hybrid DFT (HSE06) gives AgPt<sub>3</sub>Mo<sub>4</sub> [Cmm2] a computed band-gap energy of 0.0 eV.